Simulation summary

Task: estimate the PET-OMat-S (machine-learned potential) result for ilmenite-type zinc metatitanate [R$\bar{3}$] (-1% uniaxial deformation along [0001]).
Answer: energy relative to the unstrained cell 0.590 meV/atom and uniaxial stress, positive in tension -1.814 GPa